DFT results

compound; space group; case; theory; remark; result
orthorhombic ScGe; Cmcm, No. 63; J ∥ [001] on (100), single crystal, Fuchs-Sondheimer-type diffuse surfaces with p = 0; r2SCAN + a Boltzmann size-effect model; "not checked against measurements; its bulk resistivity comes from a calculation that missed its lab check"; "resistivity of a 5 nm wide square wire at 295 K 20.4 micro-ohm cm; resistivity of a 10 nm wide square wire at 295 K 15.7 micro-ohm cm; resistivity of a 20 nm wide square wire at 295 K 13.2 micro-ohm cm"
SiF2 adspecies on the Si termination of tetragonal WSi2(112); -; -; detailed balance with unit sticking on r2SCAN+rVV10//rev-vdW-DF2; the same calculation in rev-vdW-DF2 missed its lab check on binding energies; "log10 of the desorption rate constant in s⁻¹ at 200 °C -6.8; log10 of the desorption rate constant in s⁻¹ at 300 °C -2.7; log10 of the desorption rate constant in s⁻¹ at 400 °C 0.2"
CaSi; Cmcm; 0.2 at.% excess Ca; r2SCAN + transition-state theory with r2SCAN vibrations; "this method missed its lab check on diffusion in compounds; a lower path may exist; uses lower magnetic states in which it wasn't relaxed"; "activation energy for net-transport (not tracer) diffusion of Si along the a axis at 300 °C 2.44 eV; log₁₀(Da / cm² s⁻¹) for net Si transport at 100 °C (non-tracer) -39.0; log₁₀(Da / cm² s⁻¹) for net Si transport at 300 °C (non-tracer) -26.7; log₁₀(Da / cm² s⁻¹) for net Si transport at 400 °C (non-tracer) -23.6; frequency factor D0 for net Si transport along a (not the tracer value) 5e-06 cm²/s; activation volume ΔV* of the net-transport diffusion coefficient of Si along a (not the tracer coefficient) 0.06 atomic volumes"
a proton bound to O at the 180° domain wall on (010) in polar orthorhombic (Pca21) ZrO2; -; with the tetragonal pattern reversed and the polar layers in register, which is locally Pbca, charge +1, defect at (0.25, 0.25, 0.25) of the non-polar parent's cell, 4-fold O site, one defect per 54 Å² of wall, wall moving with oxygen crossing the cation plane; LDA on r2SCAN+rVV10 geometries; not checked against measurements; total barrier to moving the same area of domain wall with no defect present 0.690 eV
a-GaZnO (Ga:Zn = 5:1); -; "O atom (bonded to 4 Ga; 3.10 Å from the defect) at interstitial H (charge +1; as a hydroxyl; nearest metals Ga at 2.3 Å, Ga at 2.4 Å, Zn at 2.4 Å, Ga at 2.7 Å and Ga at 2.8 Å)"; HSE06 on r2SCAN geometries; "such values missed their lab check; a learned potential made the glass"; ¹⁷O NMR quadrupolar coupling parameter C_Q 2.73 MHz
gas-phase dissociative electron attachment e⁻ + n-C3F7I → C2F5 + CF2I⁻; -; parent molecule: heptafluoro-1-iodopropane; ωB97M-V//ωB97X-D3(BJ); not checked against measurements; thermochemical threshold at 0 K 1.19 eV
diamond cubic Si; -; antimony–gold defect pair (Sb_Si–Au_Si), total magnetic moment 1 μB for q = +1 and 2 μB for q = 0; r2SCAN; "the spin is unsure; the carrier changes its orbital on the way; such barriers missed their lab check, and real ones can be far lower"; "Marcus-theory energy barrier to electron capture, initial charge +1 1.17 eV; non-radiative hole-capture barrier by Marcus theory, starting from charge state 0 0.02 eV"
O impurity in the coherent twin boundary (Σ3 [1-10](111) symmetric tilt) of FCC Cu; -; solute coverage of 1.51 nm⁻²; r2SCAN; this method missed its lab check; min. E_seg, E(most stable segregation site) − E(most stable site in bulk Cu) -0.09 eV
zinc blende Al0.67Sc0.33N doped with 16.7% La on the cation sites; -; zero external stress, random alloy modelled by one Al24Sc16La8N48 SQS; r2SCAN; not checked against measurements; energy difference from the wurtzite phase, E − E_wurtzite 120.7 meV per formula unit
low-density amorphous structure of InGaZnO4 at 4.75 grams per cubic centimetre; -; O atom (bonded to 2 In and 1 Ga at 1.84 to 2.15 Å), undefected host, quenched structure no. 2; HSE06 on r2SCAN geometries; "such values missed their lab check; a learned potential made the glass"; ¹⁷O NMR quadrupolar coupling parameter C_Q 6.03 MHz
single interstitial Sr atom in a-Al2O3; -; charge state q = 0, lowest-energy site per supercell, averaged over supercells; r2SCAN; "not checked against measurements; a learned potential made the glass; charge or spin leaves the guest in some cells; the glass settled further in some cells"; "solution energy with bulk strontium as the reference state 0.38 eV; E_sol (ref. free Sr atom) -1.45 eV"
thermal ALD of MoSi2 on Si-terminated tetragonal MoSi2(112) from MoBr4, then SiH3N(CH3)2; -; doses: 10 Pa for 2 s then 100 Pa for 10 s, with 5 s purges; a mean-field microkinetic model on optB88-vdW//rev-vdW-DF2 (worse than guessing on published processes); "this model missed its lab check; growth from the precursor alone may be false; some by-products' volatility is assumed; saturation is unsure, as dense layers rebuild the surface; no growth of MoSi2, with solid MoBr2 favoured; that may be false, as this functional puts deposition too far uphill"; "net GPC (Mo, 100 °C) 0.00 atoms/nm²; net GPC (Si, 100 °C) 0.00 atoms/nm²"
amorphous In-Ga-Zn oxide (In:Ga:Zn = 10:1:1); -; O atom (bonded to 3 In and 1 Ga at 1.95 to 2.22 Å), defect-free, quenched sample 3; HSE06 on r2SCAN geometries; "such values missed their lab check; a learned potential made the glass"; ¹⁷O NMR quadrupolar coupling parameter C_Q -3.08 MHz
amorphous SiO2 network; -; one Kr atom, passing through a ring of 7 Si and 7 O at one periodic cell's bottleneck, centred 2.19 Å from the nearest atom of the undisturbed structure, closest contact 2.63 Å between Kr of the gas and O of the glass; r2SCAN+rVV10; "not checked against measurements; a learned potential made the glass"; "ETS − E_gas for permeation (TS: highest point of the easiest path through the glass, gas: free-gas reference state) 1.70 eV; overall diffusion barrier along the optimal minimum-energy path (MEP) through the glass, referenced to the lowest-energy site 1.89 eV; ZPE correction to the permeation barrier 0.02 eV"
reaction GeCl2(NH2)2(g) → GeCl(NH2)2(g) + Cl(g); -; -; r2SCAN-D4//ωB97X-D3(BJ); not checked against measurements; D_0 4.01 eV
cubic NiAl; Pm-3m, No. 221; free-standing [100] nanowire (d = 0.46 nm), 4 atoms per unit cell, composition Al2Ni2, T = 300 K, transport along the wire axis; PBEsol on rescaled r2SCAN geometries; "not checked against measurements; the relaxation wasn't fully converged; its moments gain little, and may vanish with more k-points"; "ballistic conductance G with a rigid -0.2 eV shift of the Fermi level 2.18 G₀; ballistic conductance G with a rigid -0.1 eV shift of the Fermi level 3.29 G₀; ballistic conductance G with a rigid +0.1 eV shift of the Fermi level 4.88 G₀; ballistic conductance G with a rigid +0.2 eV shift of the Fermi level 4.89 G₀"
pseudomorphic Pd/Ta(110); -; -; PBEsol; the same calculation in r2SCAN+rVV10 missed its lab check on wetting; "layer 1 addition energy per atom, relative to the equilibrium bulk metal (negative: wets) -1.09 eV; formation energy per atom of monolayer 2 relative to the unstrained bulk metal 0.33 eV; formation energy per atom of monolayer 3 relative to the unstrained bulk metal 0.19 eV; change in surface energy on adding the first monolayer, relative to the bulk metal -2.30 J/m^2; −E_ads per atom for the first monolayer, relative to free atoms (positive = bound) 5.54 eV; burial energy per atom of the first monolayer, below the substrate's top layer 0.90 eV"
gas-phase dissociative electron attachment e⁻ + SiH2F(NsBu2) → SiH2F + NsBu2⁻; -; -; ωB97M-V//ωB97X-D3(BJ); not checked against measurements; thermochemical threshold at 0 K 3.40 eV
second transition state in the aqueous oxidation of the Ga-P bond of Ga(OH)2(H2O)-PH2 (a cluster model of GaP) by H2O2; -; "3 further explicit waters, etchant at 1 mol/L, multistep oxidation; at this point: Ga-O forms"; ωB97M-V/SMD//B3LYP-D4; -; "WBI(Ga–P_leaving) 0.64; IAO net charge q(Ga) of the central atom 1.13 e; intrinsic atomic orbital (IAO) charge of the departing phosphorus 0.83 e; Ga-O Wiberg bond order (forming bond) 0.10"
amorphous In-Ga oxide (In:Ga = 3:1); -; "O atom (bonded to 3 In and 1 Ga; 2.90 Å from the defect) at interstitial H (charge -1; as a hydroxyl; nearest metals Ga at 2.4 Å, Ga at 2.5 Å, In at 2.7 Å, Ga at 2.8 Å and In at 3.0 Å)"; r2SCAN; "such values missed their lab check; a learned potential made the glass; it may ionize in a larger cell; metals trap two of the electrons, and in HSE06 such forms are almost never as stable as charge +1; includes a lasting rearrangement of the glass; the sign means little, as η is near 1"; "¹⁷O NMR quadrupolar coupling parameter C_Q -2.20 MHz; asymmetry parameter of the nuclear quadrupole interaction 0.91"
cleavage of the Ge–Si bond by HF in water for the GeH(SiH3)2-SiH3 cluster model of SiGe; -; microsolvated by 3 additional H2O, c(etchant) = 1 mol/L, direct path without an adduct; PBE0-D3(BJ)/SMD//B3LYP-D4; "this method missed its lab check; ωB97M-V's barriers for Ge and SiGe are far above those from measured etch rates"; "ΔG‡ at 25 °C (maximum rise in G from the reactants or any prior minimum) 185.9 kJ/mol; base-10 logarithm of the per-bond Eyring rate in s⁻¹ at 25 °C and an etchant concentration of 1 mol L⁻¹ -19.8"
w-ZnO:Mn with Mn at 8.33% of cation sites; -; no applied stress, one SQS realization with cell contents Zn44Mn4O48, uniformly poled (one domain); HSE06; not checked against measurements; "C11 207 GPa; C12 120 GPa; C13 105 GPa; C33 212 GPa; C44 41 GPa"
Mo (110), bare; -; reaction SiMe(NMe2)3 → SiMe(NMe2)2* + NMe2* (SiMe(NMe2)3 = tris(dimethylamino)(methyl)silane), surface cell area 1.12 nm²; RPBE//r2SCAN+rVV10; "r2SCAN+rVV10 missed its lab check on barriers; the saddle may be that of another motion"; "activation barrier relative to the adsorbed state 0.07 eV; transition-state level, with the zero of energy at the separated reactants 1.34 eV; largest on-path barrier, referenced to a local minimum along the path 0.41 eV"
reaction 1/2 [RuCl2(CO)3]2(g) + SiH4(g) → Ru(s) + SiCl2(g) + 3 CO(g) + 2 H2(g); -; -; r2SCAN+rVV10//rev-vdW-DF2; this method missed its lab check, putting depositions too far uphill; "electronic energy of reaction 3.57 eV; reaction Gibbs energy at 200 °C with all gaseous species at partial pressures of 1 bar 0.20 eV; reaction Gibbs energy at 300 °C with all gaseous species at partial pressures of 1 bar -0.43 eV; reaction Gibbs energy at 400 °C with all gaseous species at partial pressures of 1 bar -1.06 eV"
gas-phase dissociation MoCp2H → MoCpH + Cp; -; -; B2GP-PLYP-D3(BJ)//ωB97X-D3(BJ); "not checked against measurements; a ground state's spin is unsure"; D_0 5.24 eV
hexagonal BN; -; molybdenum substitutional on boron (Mo_B); r2SCAN+rVV10; this charge state isn't settled; Bader charge of the Mo atom in charge state 0 1.61 e
4H-SiC; -; yttrium substitutional on silicon (Y_Si), most favourable atomic arrangement for each defect charge; r2SCAN; not checked against measurements; "lowest principal elastic dipole moment at charge -1 and EF = Ev (positive sign: defect expands the lattice) 19.6 eV; middle eigenvalue of the elastic dipole tensor, charge state -1, EF at the valence band maximum (positive for lattice expansion) 22.0 eV; largest principal value of the elastic dipole tensor in charge state -1 with the Fermi level at the VBM (positive for lattice expansion) 22.0 eV"
rutile-type TiO2 with 1 substitutional La on the Ti sublattice and 1 interstitial H per 8-formula-unit cell; -; lowest-energy arrangement identified, unstressed, P1, a ≤ b in the ideal rutile setting, single-domain constant-strain response at 0 K; PBEsol; "the same calculation in r2SCAN+rVV10 missed its lab check; the rutile cell is partly reconstructed; undoped rutile TiO2 comes out much too soft"; "mean zero-frequency dielectric permittivity ε(0) 40.1; static k-value in the a direction 33.8; b-axis static dielectric constant 34.2; zero-frequency relative permittivity for E ∥ c 52.3"
a-InZnO (In:Zn = 1:1); -; "O atom (bonded to 1 In and 3 Zn; 3.06 Å from the defect) at interstitial H (charge +1; as a hydroxyl; nearest metals Zn at 2.5 Å, Zn at 2.6 Å, Zn at 2.6 Å, Zn at 2.7 Å and Zn at 2.7 Å)"; HSE06 on r2SCAN geometries; "such values missed their lab check; a learned potential made the glass; the structure isn't a minimum in HSE06; includes a lasting rearrangement of the glass"; ¹⁷O NMR quadrupolar coupling parameter C_Q 1.81 MHz
vacancy-compensated Gd-doped Hf0.5Zr0.5O2 (monoclinic, P21/c) with 6.25% Gd on cation sites and 1.56% vacancies on O sites; -; in-plane cell vectors of the polar phase's (001) plane scaled by -1% biaxial strain, own orientation of lowest energy, one special quasi-random Hf15Zr15Gd2O63 cell; r2SCAN; not checked against measurements; "mean static k value at fixed strain 18.1; clamped out-of-plane static dielectric constant with the long axis normal to the film and the 2-fold axis in-plane 15.7; average ion-clamped dielectric constant ε∞ 4.65; lowest principal low-frequency permittivity at constant strain, electronic plus ionic 15.4; intermediate principal clamped static permittivity ε^S 19.2; largest eigenvalue of the static dielectric tensor at fixed strain 19.7"
gaseous SnHI3; -; -; PBE0-D3(BJ); -; "permanent electric dipole moment 1.00 D; E_HOMO -7.81 eV; computed ΔE_HOMO-LUMO 4.90 eV; ZPE 22.8 kJ/mol; S°_298 393 J/(mol K); harmonic vibrational frequency of the most intense IR band 537 cm-1"
the gas-phase dissociative electron attachment e⁻ + Ni(O)H → NiO⁻ + H; -; -; PBE0-D3(BJ)//ωB97X-D3(BJ); "not checked against measurements; a ground state's spin is unsure"; thermochemical threshold at 0 K 0.63 eV